With DFT (r2SCAN), we obtain for YRhBi (space group F-43m) a ⟨V_Bader⟩(Y) of 16.1 Å^3, a ⟨V_Bader⟩(Rh) of 24.8 Å^3 and a ⟨V_Bader⟩(Bi) of 31.9 Å^3.
Calculations on Cl14CsHf (space group P1, no. 1) with r²SCAN+rVV10 yield a formation energy per atom of -1.06 eV atom⁻¹.
Calculations on H5Rb7Se (space group Cmcm, no. 63) with r²SCAN+rVV10 yield an electron effective mass along a of 1.1 m_e, a me* along b of 1.4 m_e and a me* along c of 4.9 m_e.
With r²SCAN+rVV10 shifted to the HSE06 gap, we obtain for ordered Mg0.5Hg0.5Se0.5S0.5 (space group R3m, no. 160) an ordinary refractive index at 589 nm of 2.66 and a refractive index nc at 589 nm of 2.72.
Calculations on Tc2O5 (space group C2/c) with DFT (r2SCAN) yield a density of electronic states at εF of 0.50 per eV per atom.
Calculations on Ag3S4V (space group Pmn2_1, no. 31) with DFT (r2SCAN) yield an average Ag Bader charge of 0.50 e, an average V Bader charge of 1.61 e and an average S Bader charge of -0.77 e.
With DFT (r2SCAN), we obtain for UNi2P2 (space group I4/mmm) a DOS at EF with SOC of 0.52 per eV per atom.
Calculations on Ga4La5Zn (space group P4/mmm, no. 123) with DFT (r2SCAN) yield a 4s-projected electron count per Ga site in the occupied bands of 1.2, a barycentre of the filled part of the Ga 4s band referenced to the Fermi energy of -5.84 eV, a 4p-projected electron count per Ga site in the occupied bands of 1.9 and a barycentre of the filled part of the Ga 4p band referenced to the Fermi energy of -1.37 eV.
With hybrid DFT (HSE06), we obtain for calcium iron arsenide (CaFe2As2) (space group I4/mmm, no. 139) a computed band gap of 0.07 eV.
Calculations on AgCuIn2S8Sn2 (space group Imm2, no. 44) with DFT (r2SCAN) yield a formation energy per atom of -0.57 eV atom⁻¹.
With DFT (r2SCAN), we obtain for Bi3GaPd12 (space group P4/mmm, no. 123) a 4d-projected electron count per Pd site in the occupied bands of 9.3, a barycentre of the filled part of the Pd 4d band referenced to the Fermi energy of -2.97 eV, a 4s-projected electron count per Ga site in the occupied bands of 1.3, a barycentre of the filled part of the Ga 4s band referenced to the Fermi energy of -6.69 eV, a 4p-projected electron count per Ga site in the occupied bands of 1.9 and a barycentre of the filled part of the Ga 4p band referenced to the Fermi energy of -4.14 eV.
Calculations on CoHfKS3 (space group P2_1/m, no. 11) with DFT (r2SCAN) yield a SOC-corrected cohesive energy of 4.81 eV atom⁻¹.
Calculations on Al5Ba4CaSn (space group P-6m2, no. 187) with DFT (r2SCAN) yield a spectral reflectance R(λ) at 450 nm of 49 %, a spectral reflectance R(λ) at 550 nm of 50 %, a spectral reflectance R(λ) at 633 nm of 53 % and a spectral reflectance R(λ) at 650 nm of 53 %.
With DFT (r2SCAN), we obtain for BaF6RbZn (space group Imma, no. 74) a ⟨V_Bader⟩(Rb) of 28.0 Å^3, a ⟨V_Bader⟩(Ba) of 24.5 Å^3, a ⟨V_Bader⟩(Zn) of 7.4 Å^3 and a ⟨V_Bader⟩(F) of 16.5 Å^3.
With DFT (r2SCAN), we obtain for GeNiTb (space group Pnma, no. 62) a (ρλ)_max (worst transport axis) of 21.9 ×10⁻¹⁶ Ω m².
With DFT (r2SCAN), we obtain for Y4TlIn3 (space group P4/mmm) an interband imaginary permittivity ε″ at 0.5 eV of 16, an interband imaginary permittivity ε″ at 0.75 eV of 22, an interband imaginary permittivity ε″ at 1 eV of 44, an interband imaginary permittivity ε″ at 1.25 eV of 42, an interband imaginary permittivity ε″ at 1.5 eV of 32 and an interband imaginary permittivity ε″ at 2 eV of 24.